Calculated properties

* Zr3TaC4 (R-3m, #166), neutral Zr-site vacancy (site 1 of 2), 32-atom cell: PBE electronic density of states near the Fermi level (within about 0.4 eV) 0.260 states/eV per atom
* InGaSeTe (P-6m2, #187), Hg atom occupying an In lattice site, 1 in 8: PBE+D3 (remark: doubtful: a missing or small moment may come from starting with too little spin, or none) total spin magnetic moment of the cell 0.000 μ_B, max. atomic spin moment ms 0.000 μ_B
* HfZr2TiSi4 (Pm, #6): r2SCAN lattice parameter a 6.861 Å, cell length b 3.747 Å, c lattice constant 10.44 Å, β angle of the conventional unit cell 90.09 deg
* Hf2S3Se (P3m1, #156), P atom occupying a S lattice site (site 1 of 3), 1 in 12: PBE+D3(BJ) lattice parameter a 3.634 Å, c lattice constant 11.53 Å, average bond length at the dopant site (3 nearest neighbors) 2.572 Å, volume change per atom -1.627 %
* SnAu2Ag4In5 (Cm, #8): r2SCAN average nearest-neighbor distance around Au (CN = 9) 2.975 Å, average nearest-neighbor distance around Sn (CN = 9) 3.038 Å
* 1T-SnSe2, I atom occupying a Se lattice site, 1 in 18: PBE+D3(BJ) lattice parameter a 3.867 Å, c lattice constant 6.033 Å, average bond length at the dopant site (3 nearest neighbors) 3.037 Å, volume change per atom 2.020 %
* RuRh5 (C2/m, #12), (100) face, 5.7 Å film: PBE electronic density of states near the Fermi level (within about 0.2 eV) 1.354 states/eV per atom
* B3 ZnO, (110) face, 8.1 Å film: r2SCAN E_vac − E_VBM 6.06 eV [experimental value: ZnO (P63mc): ionisation energy 7.92 eV]
* alpha-Al, (001) face, 6.0 Å film: PBEsol E_surf 1.13 J m⁻² [experimental value: Al (fcc, Fm-3m): mean surface energy 1.1 J/m²]
* NaCuCl2 (P3m1, #156): PBEsol lattice parameter a 3.930 Å, c lattice constant 6.797 Å, density 2.875 g/cc, average nearest-neighbor distance 2.378 Å, average nearest-neighbor distance around Na (CN = 4) 2.600 Å
* WMoS4 (R3m, #160), In atom occupying a Mo lattice site, 1 in 4: PBE+D3(BJ) lattice parameter a 3.227 Å, c lattice constant 35.54 Å, average bond length at the dopant site (6 nearest neighbors) 2.539 Å, volume change per atom 3.063 %
* Ni3Sn2Sb2 (C2/m, #12), (001) face, 10.4 Å film: PBE work function 4.39 eV